Calculated properties

## zinc-blende aluminum arsenide (space group F$\bar{4}$3m, no. 216), interstitial H atom, spin magnetic moments of 1 and 0 μB in charge states 0 and -1, respectively
HSE06 hybrid DFT results
remark: one charge is never the lowest (negative U); such energies were too low in their lab check
vertical transition energy for radiative electron capture, initial charge state 0: 0.70 eV
vertical optical ionization energy, hole to the valence band, initial charge state 0: 1.38 eV

## ZB gallium arsenide, Rh substitutional on Ga, spin magnetic moments of 0 and 1 μB in charge states +2 and +1, respectively
HSE06 hybrid DFT results
remark: one charge would lose its carrier to a band; such energies were too low in their lab check
vertical transition energy for radiative electron capture, initial charge state +2: 1.20 eV
vertical optical ionization energy, hole to the valence band, initial charge state +2: 0.15 eV

## beta-gallium oxide (space group C2/m, no. 12), missing Ga atom complexed with a Ca substitutional on Ga, 4-fold O-coordinated Ga site (mean distance 1.84 Å) and 4-fold O-coordinated Ga site (mean distance 1.84 Å), total magnetic moment 4 μB for q = +2 and 3 μB for q = +1, metastable configuration for q = +1
DD-r²SCAN results
remark: it has rearranged away from the named sites; one charge is never the lowest (negative U); the same atoms are lower as another defect; the spin is unsure; such values missed their lab check
vertical transition energy for radiative electron capture, initial charge state +2: 2.52 eV
vertical optical ionization energy, electron to the conduction band, initial charge state +1: 5.33 eV

## beta-silicon nitride (space group P6$_{3}$/m, no. 176), Ti substitutional on Si complexed with a Mg substitutional on Si, spin magnetic moments of 0 and 1 μB in charge states -2 and -3, respectively
HSE06 hybrid DFT results
remark: the pair isn't bound at some charges; such energies were too low in their lab check
vertical transition energy for radiative electron capture, initial charge state -2: 0.09 eV
vertical optical ionization energy, electron to the conduction band, initial charge state -3: 1.57 eV
vertical luminescence energy for valence-band hole capture, initial defect charge -3: 4.19 eV
vertical optical ionization energy, hole to the valence band, initial charge state -2: 5.67 eV

## A-lanthanum oxide, C substitutional on O, net spin moment: 1 μB for charge +3, 2 μB for charge +2, metastable defect configuration for charge +3
HISS results
remark: one charge is never the lowest (negative U); such values missed their lab check
vertical transition energy for radiative electron capture, initial charge state +3: 2.19 eV
vertical optical ionization energy, electron to the conduction band, initial charge state +2: 4.77 eV

## zinc-blende SiGe (space group F-43m), B on Si's site next to a vacancy of Si, an ordered alloy, net spin 2 μB at charge -1 and 1 μB at charge -2
HISS results
remark: the spin is unsure; the pair isn't bound at some charges; such values missed their lab check
vertical transition energy for radiative electron capture, initial charge state -1: 0.15 eV
vertical optical ionization energy, electron to the conduction band, initial charge state -2: 0.43 eV
vertical luminescence energy for valence-band hole capture, initial defect charge -2: 0.92 eV
vertical optical ionization energy, hole to the valence band, initial charge state -1: 1.20 eV

## c-silicon, Si interstitial complexed with substitutional Al, spin magnetic moments of 1 and 0 μB in charge states +2 and +1, respectively
HSE06 hybrid DFT results
remark: it has rearranged away from the named sites; such energies were too low in their lab check
vertical transition energy for radiative electron capture, initial charge state +2: 0.93 eV
vertical optical ionization energy, electron to the conduction band, initial charge state +1: 0.95 eV
vertical luminescence energy for valence-band hole capture, initial defect charge +1: 0.19 eV
vertical optical ionization energy, hole to the valence band, initial charge state +2: 0.21 eV

## monoclinic HfO2 (space group P21/c), F on O's site next to Lu on Hf's site, on the O site with 3 Hf neighbours at a mean 2.08 Å, net spin 1 μB at charge +1 and 0 μB at charge 0
HSE06 hybrid DFT results
remark: such energies were too low in their lab check
vertical transition energy for radiative electron capture, initial charge state +1: 4.17 eV

## corundum (alumina), interstitial Ta atom, net spin moment: 2 μB for charge -1, 1 μB for charge -2, metastable defect configuration for charge -1
HSE06 hybrid DFT results
remark: one charge is never the lowest (negative U); such energies were too low in their lab check
vertical transition energy for radiative electron capture, initial charge state -1: 0.93 eV
vertical optical ionization energy, electron to the conduction band, initial charge state -2: 3.30 eV
vertical luminescence energy for valence-band hole capture, initial defect charge -2: 4.81 eV
vertical optical ionization energy, hole to the valence band, initial charge state -1: 7.18 eV

## 2H-aluminum nitride, Os substitutional on Al, spin magnetic moments of 1 and 0 μB in charge states +2 and +1, respectively
HSE06 hybrid DFT results
remark: such energies were too low in their lab check
vertical transition energy for radiative electron capture, initial charge state +2: 3.55 eV
vertical optical ionization energy, electron to the conduction band, initial charge state +1: 4.89 eV
vertical luminescence energy for valence-band hole capture, initial defect charge +1: 0.70 eV
vertical optical ionization energy, hole to the valence band, initial charge state +2: 2.04 eV

## c-indium oxide, Re substitutional on In, In site with O coordination number 6 and average bond distance 2.19 Å, supercell moment 1 μB for charge +3, 2 μB for charge +2
HISS results
remark: the host also self-traps holes; such values missed their lab check
vertical luminescence energy for valence-band hole capture, initial defect charge +2: 0.75 eV
vertical optical ionization energy, hole to the valence band, initial charge state +3: 3.02 eV

## HfZrO$_{4}$ (HZO) (space group Pc, no. 7), missing O atom complexed with a Sc substitutional on Hf, O position, neighbour shell 2 Hf + 1 Zr averaging 2.11 Å, spin moment 0 μB at q = +1, 1 μB at q = 0
DD-r²SCAN results
remark: the host also self-traps holes; such values missed their lab check
vertical luminescence energy for valence-band hole capture, initial defect charge 0: 3.25 eV
vertical optical ionization energy, hole to the valence band, initial charge state +1: 5.54 eV

## wurtzite gallium nitride (space group P6$_{3}$mc, no. 186), Mg substitutional on Ga complexed with a Cd substitutional on Ga, spin magnetic moments of 2 and 1 μB in charge states 0 and -1, respectively
DD-r²SCAN results
remark: such values missed their lab check
vertical transition energy for radiative electron capture, initial charge state 0: 2.65 eV
vertical optical ionization energy, hole to the valence band, initial charge state 0: 1.04 eV

## rutile germanium dioxide (space group P4$_{2}$/mnm, no. 136), Tc substitutional on Ge, spin magnetic moments of 1 and 2 μB in charge states +2 and +1, respectively
HSE06 hybrid DFT results
remark: such energies were too low in their lab check
vertical transition energy for radiative electron capture, initial charge state +2: 2.42 eV
vertical optical ionization energy, hole to the valence band, initial charge state +2: 1.36 eV

## 4H-silicon carbide, interstitial F atom complexed with a missing Si atom, at the k site of Si, total magnetic moment 2 μ_B for q = -1 and 1 μ_B for q = -2
r2SCAN meta-GGA results
remark: the spin is unsure; such energies were too low in their lab check
vertical transition energy for radiative electron capture, initial charge state -1: 0.12 eV
vertical optical ionization energy, electron to the conduction band, initial charge state -2: 0.75 eV
vertical luminescence energy for valence-band hole capture, initial defect charge -2: 1.85 eV
vertical optical ionization energy, hole to the valence band, initial charge state -1: 2.49 eV

## HfSiO$_{4}$ (hafnium silicate) (space group I4$_{1}$/amd, no. 141), N substitutional on O, net spin moment: 1 μB for charge +2, 0 μB for charge +1, metastable defect configuration for charge +1
HSE06 hybrid DFT results
remark: one charge is never the lowest (negative U); the same atoms are lower as another defect; such energies were too low in their lab check
vertical transition energy for radiative electron capture, initial charge state +2: 4.47 eV
vertical optical ionization energy, electron to the conduction band, initial charge state +1: 7.05 eV
vertical luminescence energy for valence-band hole capture, initial defect charge +1: 0.20 eV
vertical optical ionization energy, hole to the valence band, initial charge state +2: 2.77 eV

## cubic Y2O3 (space group Ia-3), Ti on Y's site, on the Y site with 6 O neighbours at a mean 2.28 Å, net spin 1 μB at charge 0 and 2 μB at charge -1
DD-r²SCAN results
remark: the host also self-traps holes; such values missed their lab check
vertical luminescence energy for valence-band hole capture, initial defect charge -1: 4.48 eV

## c-boron nitride, B interstitial, spin magnetic moments of 1 and 0 μB in charge states 0 and -1, respectively
DD-r²SCAN results
remark: such values missed their lab check
vertical transition energy for radiative electron capture, initial charge state 0: 1.24 eV
vertical optical ionization energy, electron to the conduction band, initial charge state -1: 2.31 eV
vertical luminescence energy for valence-band hole capture, initial defect charge -1: 4.37 eV
vertical optical ionization energy, hole to the valence band, initial charge state 0: 5.44 eV

## wurtzite ZnO (space group P63mc), vacancy of O next to a vacancy of Zn, net spin 1 μB at charge +1 and 0 μB at charge 0
HISS results
remark: such values missed their lab check
vertical transition energy for radiative electron capture, initial charge state +1: 1.41 eV
vertical optical ionization energy, electron to the conduction band, initial charge state 0: 3.42 eV
vertical optical ionization energy, hole to the valence band, initial charge state +1: 2.05 eV

## cassiterite (tin dioxide), In substitutional on Sn, spin magnetic moments of 2 and 1 μB in charge states +1 and 0, respectively
HSE06 hybrid DFT results
remark: such energies were too low in their lab check
vertical transition energy for radiative electron capture, initial charge state +1: 1.29 eV
vertical optical ionization energy, hole to the valence band, initial charge state +1: 1.57 eV

## zinc-blende InP (space group F-43m), Ge on P's site, net spin 1 μB at charge 0 and 0 μB at charge -1
DD-r²SCAN results
remark: such values missed their lab check
vertical transition energy for radiative electron capture, initial charge state 0: 0.97 eV
vertical optical ionization energy, hole to the valence band, initial charge state 0: 0.51 eV

## zinc-blende ZnTe, Fe substitutional on Zn, spin magnetic moments of 4 and 3 μB in charge states 0 and -1, respectively
DD-r²SCAN results
remark: such values missed their lab check
vertical transition energy for radiative electron capture, initial charge state 0: 0.50 eV
vertical optical ionization energy, electron to the conduction band, initial charge state -1: 0.78 eV
vertical luminescence energy for valence-band hole capture, initial defect charge -1: 1.71 eV
vertical optical ionization energy, hole to the valence band, initial charge state 0: 1.99 eV

## low quartz (silica), interstitial F atom, spin magnetic moments of 1 and 0 μB in charge states 0 and -1, respectively
DD-r²SCAN results
remark: such values missed their lab check
vertical transition energy for radiative electron capture, initial charge state 0: 4.01 eV
vertical optical ionization energy, electron to the conduction band, initial charge state -1: 8.62 eV
vertical luminescence energy for valence-band hole capture, initial defect charge -1: 1.96 eV
vertical optical ionization energy, hole to the valence band, initial charge state 0: 6.57 eV